{"compound": "HfZrSbAs", "space_group": "P63mc, hexagonal", "system": "neutral antisite Sb on the As sublattice, 32-atom cell, from the pure elements", "method": "r²SCAN+rVV10+SOC", "remark": "doubtful: it includes the strain energy of another functional's geometry", "defect formation energy [eV]": 1.5}
{"compound": "Ca2AgCu4As3", "space_group": "P-4m2", "system": "neutral As vacancy (4-fold site), 30-atom cell, from the pure elements", "method": "r²SCAN+D4", "defect formation energy [eV]": 2.5}